Q: What does r2SCAN+rVV10//rev-vdW-DF2 give for O2(a) → 2 O(a) over Rh(211) predosed with O to 7.5 atoms/nm² (cell cross-section 1.07 nm^2) (remark: the same calculation in rev-vdW-DF2 missed its lab check on clean surfaces' barriers; the layer rearranges into a higher form than its reference, and a lower one may exist; no saddle, as the path falls straight to the products; the slab's lower magnetic state isn't used; the top lies below the separated reactants or products)?
A: The height of the proposed path's energy maximum above the individually adsorbed products is 1.52 eV.